Q: What does HSE06-D3//r2SCAN+rVV10 give for GaEt3 adsorbed on α-cristobalite SiO2(101) with 2.4 OSiMe3 and 2.4 OH per nm² (coverage 0.61 per nm², intact) (remark: not checked against measurements; distant slab atoms move, so it may depend on the cell's size; one of several forms of this termination)?
A: The adsorption energy (negative if bound) is -0.68 eV.

Q: What does rev-vdW-DF2 give for O₂ adsorbed on O-precovered (16.7 nm⁻²) Al-terminated RuAl(100) (in-plane cell area 1.07 nm²) (remark: this method missed its lab check on clean surfaces; the surface itself rearranges; the layer rearranges into a lower form than its reference; it may split as it lands; the layer has a lower arrangement that the search missed)?
A: The adsorption energy (negative if bound) is -2.61 eV and the change in adsorption energy from the clean surface (positive if weaker) is 0.81 eV.

Task: estimate the HSE06-D3//r2SCAN+rVV10 result for TiCp2Me2 adsorbed on hydroxylated α-Al2O3(0001), with 15.3 bridging OH per nm² (0.73 intact molecules per nm²) (remark: not checked against measurements).
Answer: adsorption energy (negative if bound) -0.98 eV

Task: estimate the r2SCAN+rVV10//rev-vdW-DF2 result for BF3 adsorbed on Mo(110) (remark: the same calculation in rev-vdW-DF2 missed its lab check).
Answer: adsorption energy (negative if bound) -0.89 eV and formation energy (against HF(g), BH3(g) and H2(g)) -5.18 eV